DFT results

According to PET-MAD-S 1.6 (machine-learned potential), orthorhombic PbHg3Te4 in No. 38 (Imm2 order) (remark: doubtful: a label or description may not fit the structure that was computed) has an energy relative to the Amm2 ordering of -0.176 meV/atom. According to OFR2, monoclinic ordered Ta1.5Nb0.5Ru in No. 12 (remark: doubtful: it includes the strain energy of another functional's geometry) has an energy relative to the Amm2 ordering of -0.113 meV/atom.